First-principles data

Calculations on orthorhombic Rb4I3Cl (Cmmm, #65) with r2SCAN+rVV10 yield a nearest-neighbour Rb–Cl distance of 3.41 angstrom and a nearest-neighbour Rb–I distance of 3.57 angstrom.